hexagonal As2GeO7 (P6_3/m), on the lattice of SiAs2O7 by AK13 => electron effective mass 0.60 electron masses
rhombohedral AsCl3 (arsenic trichloride) (R-3), at 6 GPa by G0W0+BSE => binding energy of the lowest direct exciton 0.494 eV, refractive index at 589 nm with excitons 2.255
trigonal HfMoNb (P3m1) by SCAN+rVV10 => volume 17.9 Å³ per atom
cubic La3PbRu (Pm-3m) by PET-OMAD-S (machine-learned potential) => volume 31.9 Å³ per atom
rhombohedral FeMg2O6Ru (R3), R3 order with 77% unlike pairs by PET-OMat-S (machine-learned potential) => energy relative to the R3 order with 100% unlike pairs -0.300 meV/atom
cubic perovskite samarium nickelate, started as P4/mmm by PBEsol+DMFT => largest lasting moment of a d shell in the paramagnet 0.437 μB, largest instantaneous moment of a d shell 1.297 μB, mass enhancement of the quasiparticles 2.334
Y5CoPd4 (P4/mmm) by r²SCAN => density of states within about 0.2 eV of the Fermi level 0.536 states/eV per atom, spin polarisation near the Fermi level 2.30 %, largest spin moment on one atom 1.511 μB
orthorhombic Ag5Mn (Cmmm) by GGA-PBEsol => longitudinal speed of sound in a polycrystal 4.058 km/s, transverse speed of sound in a polycrystal 1.911 km/s, elastic Debye temperature 252.2 K
rhombohedral SeTe2Zr3 (R32) by PET-OMat-S (machine-learned potential) => bulk modulus 106 GPa
P3Cl14Br (I4/m), -2% uniaxial strain along [110] by HSE06 => lattice constant c 12.71 Å, density 2.171 g/cm³, mean distance to the nearest neighbour 2.108 Å, shortest distance from P to its first shell of neighbours 1.943 Å, longest distance from P to its first shell of neighbours 2.143 Å
Sc2FeZn4Ge2 (I4/mmm), on the lattice of Sc2FeAl4Ge2 by MACE-MPA-0 (machine-learned potential) => shear modulus (Hill average) 41.09 GPa, Young's modulus (Hill average) 108.3 GPa, elastic constant C11 146.0 GPa, elastic constant C12 59.55 GPa, elastic constant C13 82.30 GPa, elastic constant C33 156.3 GPa
monoclinic Cd2MgO5Zn2 (Cm) by LDA => hole mass (harmonic mean over directions) 0.267 m_e
rhombohedral Ga2Ru3Ta3 (R3m) by r²SCAN => formation energy -0.36 eV per atom
monoclinic Ge3Si (P2_1/m), -2% biaxial strain in the (001) plane by r²SCAN => lowest optical phonon at the zone centre (negative if imaginary) 42.94 cm⁻¹
orthorhombic InO7Ru2Y (Imma) by HSE06 (remark: not the ground state) => volume 11.5 Å³ per atom
monoclinic GePt2SiTi2 (P2_1/m), at 8 GPa by r2SCAN+SOC => theoretical band gap 0.00 eV
orthorhombic CaNi2O3 (Immm) by HSE06 => magnetic moment 0.67 μB per atom
BiNiO3 (R3c), -1% uniaxial strain along [0001] by GAM => energy relative to the unstrained cell 0.509 meV/atom, uniaxial stress, positive in tension -1.033 GPa
orthorhombic F14In2SbSc3 (Imm2), at 5 GPa by GGA-PBEsol => hole mass (harmonic mean over directions) 1.763 m_e
tetragonal B2Nb3 (P4/mbm), +3% uniaxial strain along [110] by LAK => density of states within about 0.2 eV of the Fermi level 0.251 states/eV per atom
rhombohedral MnSn2Te4 (R-3m) by r2SCAN+rVV10 => volume 30.1 Å³ per atom
T′-La2CuO4 (I4/mmm), +2.4% shear strain between [100] and [001] by AM05 => density of states within about 0.2 eV of the Fermi level 0.160 states/eV per atom, energy relative to the unstrained cell 1.146 meV/atom, shear stress 1.089 GPa
trigonal B2InN4Sc (P3m1), on the lattice of InAlB2N4 by GW (G0W0@r2SCAN) => theoretical band gap 2.63 eV
hexagonal C3In5N (P6_3mc), +1.5% biaxial strain in the (10-10) plane, other dimensions held by vdW-DF2 => energy relative to the unstrained cell 3.298 meV/atom, mean in-plane stress, positive in tension 1.973 GPa
tetragonal Cu2P4SiSn (I-4) by PET-OMat-S (machine-learned potential) => volume 19.7 Å³ per atom
tetragonal CuFePt6 (I4/mmm) by EAM (force field) => shear modulus (Hill average) 77.05 GPa, Young's modulus (Hill average) 211.0 GPa, Poisson's ratio (Hill average) 0.369, longitudinal speed of sound in a polycrystal 4.394 km/s, transverse speed of sound in a polycrystal 2.002 km/s, elastic Debye temperature 279.2 K
trigonal S2TiV (P312) by SCAN (remark: doubtful: it includes the strain energy of another functional's geometry) => energy relative to the P-31m order -3.264 meV/atom
cubic Rh7W (Fm-3m) by GFN1-xTB (tight binding) => longitudinal speed of sound in a polycrystal 5.183 km/s, transverse speed of sound in a polycrystal 2.802 km/s, elastic Debye temperature 382.5 K
Nb2Ru5Ni (Pmmm) by r²SCAN => formation energy -0.20 eV per atom
triclinic C8H9NSe (P-1), at 0.5 GPa by r2SCAN+D3(BJ) (remark: without LO-TO splitting) => highest zone-center phonon 3234 cm⁻¹
orthorhombic C8O4Te2 (Pca2_1) by r2SCAN+D3(BJ) => hole mass (harmonic mean over directions) 1.878 m_e
HfIr (P4/mmm), on the lattice of NbIr by r²SCAN => mean distance to the nearest neighbour 2.800 Å, mean distance from the Hf site to its 12 nearest neighbours 2.821 Å